Simulation summary

initially bare TiN(100), after adsorbing 5.6 H per nm², removal of one surface atom as NH3(g), 0.71 nm² cell by RPBE//r²SCAN+rVV10 (remark: not checked against measurements; a rebuilt layer, which a real surface needn't reach; an upper bound) -> removal energy at the easiest site found, with any ligands taken from the surface 0.19 eV
the aqueous cleavage of the Si-N bond of Si(NHSiH3)2(NH2)-NH2 (a cluster model of silicon nitride) by acid hydrolysis with H3O⁺, 3 further explicit waters, etchant at 1 mol/L, associative path by ωB97M-V/C-PCM//B3LYP-D4 (remark: this method missed its lab check; the vibrations don't confirm a saddle) -> relative Gibbs energy of TS1 (Si-O formation, 25 °C, separated reactants taken as zero) 0.7 kJ mol⁻¹
gas-phase ion-pair formation e⁻ + SiEtF3 → SiEtF2⁺ + F⁻ + e⁻ by PBE0-D3(BJ)//ωB97X-D3(BJ) (remark: not checked against measurements) -> thermochemical threshold at 0 K 11.11 eV
gaseous RhH2F, name: fluorodihydridorhodium by PBE0-D3(BJ)//ωB97X-D3(BJ) (remark: not checked against measurements) -> VDE (anion) 2.73 eV